Calculated properties

Mg₁₄NbCu in P6̄m2, V_Mg× (next to 2 Cu and 10 Mg), 48-site supercell by rev-vdW-DF2 -> density of states within about 0.4 eV of the Fermi energy 0.411 states/eV per atom
Nb4SiBi2 in I4/mcm by HSE06 -> density of states within about 0.4 eV of the Fermi energy 0.466 states/eV per atom
Ta₂Nb₃Ru₅ in P2/m, Pb_Ta, 1 of 6 replaced by r2SCAN+SOC -> density of states within about 0.4 eV of the Fermi energy 0.569 states/eV per atom
Zr₃Pd₃Zn₂Al in Cm by r2SCAN -> density of states within about 0.4 eV of the Fermi energy 0.621 states/eV per atom
Ca₄Ni₃Bi₈ in P4̄m2, V_Bi× (site 1 of 4), 30-site supercell by LDA (remark: doubtful: the cells may differ in a second way, such as a distortion that only some of them made, so their differences needn't come from the stated change) -> density of states within about 0.4 eV of the Fermi energy 0.605 states/eV per atom
TaRhNi₂ in Amm2, V_Ni× (site 1 of 3), 32-site supercell by HSE06 -> density of states within about 0.4 eV of the Fermi energy 0.279 states/eV per atom
Sc₅ZrAg₄ in P4/mmm by BEEF-vdW -> density of states within about 0.4 eV of the Fermi energy 1.165 states/eV per atom
L12 TaRh₃, Ru_Ta, 1 of 8 replaced by v2-sregTM -> density of states within about 0.4 eV of the Fermi energy 0.753 states/eV per atom